- rhombohedral Bi2Te3 (R-3m), I on Te's site, on the 3a site with 6 Bi neighbours at a mean 3.27 Å: DD-RSH-CAM (remark: a further charge may be stable; this method missed its lab check) highest thermodynamically stable charge state 1 e, minimum stable charge state 0.00 e
- ferroelectric strontium bismuth tantalate, chromium atom occupying a tantalum lattice site (Cr_Ta): HSE06 (remark: a further charge may be stable; this method missed its lab check) highest thermodynamically stable charge state 1 e, minimum stable charge state -2 e
- stibnite antimony trisulfide (Pnma, no. 62), zinc interstitial defect (Zn_i): DD-RSH-CAM (remark: a further charge may be stable; a lower state may be missing; this method missed its lab check) highest thermodynamically stable charge state 2 e, minimum stable charge state 0.00 e
- ZrSiO4 (I41/amd), N on O's site: DD-RSH-CAM (remark: a further charge may be stable; the carriers may be the host's own; a charge may not be stable; this method missed its lab check) highest thermodynamically stable charge state 5 e
- anatase (titanium dioxide), erbium atom occupying a titanium lattice site (Er_Ti): HSE06 (remark: the carriers may be the host's own; a charge may not be stable; a further charge may be stable; not checked against measurements) highest thermodynamically stable charge state 3 e
- InAl3As4 (P-43m), Fe on Al's site, an ordered alloy: HSE06 (remark: this method missed its lab check) highest thermodynamically stable charge state 0.00 e, minimum stable charge state -1 e
- ordered AlSb0.75As0.25 (P-43m, no. 215), iodine atom occupying an antimony lattice site (I_Sb), alloy with an ordered atomic arrangement: HSE06 (remark: a further charge may be stable) highest thermodynamically stable charge state 2 e, minimum stable charge state 0.00 e
- C-type yttrium oxide, phosphorus atom occupying an oxygen lattice site (P_O): r²SCAN with HSE06 band edges (remark: a further charge may be stable; this method missed its lab check) highest thermodynamically stable charge state 7 e
- ordered GeSe0.75S0.25 (P-1, no. 2), magnesium interstitial defect (Mg_i), alloy with an ordered atomic arrangement: HSE06 (remark: a further charge may be stable; a lower state may be missing; this method missed its lab check) highest thermodynamically stable charge state 2 e
- ordered In0.5Al0.5P (P-4m2, no. 115), arsenic atom occupying an aluminum lattice site (As_Al): r²SCAN with HSE06 band edges highest thermodynamically stable charge state 2 e, minimum stable charge state -1 e
- rhombohedral yttrium oxyfluoride (R-3m, no. 166), lithium atom occupying an yttrium lattice site (Li_Y): r²SCAN with HSE06 band edges (remark: a further charge may be stable) highest thermodynamically stable charge state 0.00 e, minimum stable charge state -2 e
- ordered Mg0.5Zn0.5O (Pmc2_1, no. 26), palladium atom occupying a magnesium lattice site (Pd_Mg), alloy with an ordered atomic arrangement: HSE06 highest thermodynamically stable charge state 2 e, minimum stable charge state -1 e
- ordered Ga0.875Al0.125As (F-43m, no. 216), silicon atom occupying an arsenic lattice site (Si_As), ordered alloy, 16e Wyckoff site, 4-fold Ga coordination, average bond length 2.46 Å: HSE06 (remark: not checked against measurements) highest thermodynamically stable charge state 0.00 e, minimum stable charge state -1 e
- Cu2O (Pn-3m), interstitial Ag: r²SCAN with HSE06 band edges (remark: a lower state may be missing; a further charge may be stable) highest thermodynamically stable charge state 1 e, minimum stable charge state 0.00 e
- ordered Ga0.5Al0.5Sb (P-4m2, no. 115), potassium atom occupying an aluminum lattice site (K_Al), alloy with an ordered atomic arrangement: HSE06 (remark: a further charge may be stable) highest thermodynamically stable charge state 0.00 e, minimum stable charge state -2 e
- rutile germanium dioxide (P42/mnm, tetragonal), Gd dopant on a Ge site: r²SCAN with HSE06 band edges (remark: a further charge may be stable; this method missed its lab check) highest thermodynamically stable charge state 0.00 e, minimum stable charge state -1 e
- galena (PbS) (Fm-3m), Ge on S's site: HSE06 (remark: a charge may not be stable; a further charge may be stable; this method missed its lab check) highest thermodynamically stable charge state 2 e
- ordered In0.25Al0.75P (P-43m, no. 215), vanadium atom occupying an aluminum lattice site, alloy with an ordered atomic arrangement: r²SCAN with HSE06 band edges (remark: this method missed its lab check) highest thermodynamically stable charge state 1 e, minimum stable charge state -1 e
- cubic La2O3 (Ia-3), interstitial W: HSE06 (remark: a lower state may be missing; a further charge may be stable; this method missed its lab check) highest thermodynamically stable charge state 6 e, minimum stable charge state 0.00 e
- ordered Mg0.25Zn0.75Se (P-43m, no. 215), arsenic atom occupying a magnesium lattice site (As_Mg), alloy with an ordered atomic arrangement: HSE06 highest thermodynamically stable charge state 2 e, minimum stable charge state -1 e
- MgZn7Se8 (F-43m), interstitial Pt, an ordered alloy: DD-RSH-CAM (remark: a lower state may be missing; this method missed its lab check) highest thermodynamically stable charge state 2 e, minimum stable charge state 0.00 e
- B-Nb2O5 (C2/c), Se on O's site, on the 8f site with 2 Nb neighbours at a mean 1.94 Å: HSE06 (remark: a further charge may be stable) highest thermodynamically stable charge state 6 e, minimum stable charge state 0.00 e
- orthorhombic antimony selenide (Pnma, no. 62), scandium atom occupying an antimony lattice site (Sc_Sb), substitutional on Wyckoff letter c (multiplicity 4), selenium coordination number 5, mean neighbour distance 2.84 Å: HSE06 (remark: a charge may not be stable; a further charge may be stable) highest thermodynamically stable charge state 2 e, minimum stable charge state 0.00 e
- sphalerite zinc telluride, bismuth atom occupying a zinc lattice site (Bi_Zn): HSE06 highest thermodynamically stable charge state 1 e, minimum stable charge state -1 e
- HfSiO4 (I41/amd), interstitial Cu: HSE06 (remark: a lower state may be missing; the carriers may be the host's own; a further charge may be stable; this method missed its lab check) highest thermodynamically stable charge state 2 e, minimum stable charge state -1 e
- GaAl3P4 (P-43m), interstitial Ru, an ordered alloy: r²SCAN with HSE06 band edges (remark: a lower state may be missing; a further charge may be stable) highest thermodynamically stable charge state 2 e
- silicon carbodiimide nitride (Aea2, no. 41), beryllium atom occupying a silicon lattice site (Be_Si): DD-RSH-CAM (remark: a charge may not be stable) highest thermodynamically stable charge state 3 e
- ordered Ga0.75Al0.25P (P-43m, no. 215), calcium atom occupying a gallium lattice site (Ca_Ga), alloy with an ordered atomic arrangement: r²SCAN with HSE06 band edges (remark: this method missed its lab check) highest thermodynamically stable charge state 0.00 e, minimum stable charge state -1 e
- ordered Mg0.5Zn0.5Se (P-4m2, no. 115), scandium atom occupying a magnesium lattice site (Sc_Mg), alloy with an ordered atomic arrangement: DD-RSH-CAM (remark: a further charge may be stable; this method missed its lab check) highest thermodynamically stable charge state 1 e, minimum stable charge state 0.00 e
- luzonite Ga3AlAs4 (P-43m), interstitial B, an ordered alloy: r²SCAN with HSE06 band edges (remark: a lower state may be missing) highest thermodynamically stable charge state 1 e, minimum stable charge state -1 e
- ordered GeSe0.25S0.75 (P-1, no. 2), silicon atom occupying a selenium lattice site (Si_Se), alloy with an ordered atomic arrangement: HSE06 (remark: a further charge may be stable; a charge may not be stable) highest thermodynamically stable charge state 4 e
- MgAl2O4 spinel (Fd-3m), Bi on Mg's site: DD-RSH-CAM (remark: the carriers may be the host's own; a charge may not be stable) highest thermodynamically stable charge state 3 e